Calculated properties

Task: estimate the r²SCAN result for NaSrHfSbO6 (100) (No. 216) (remark: may be polar).
Answer: γ_surf 1.39 J/m²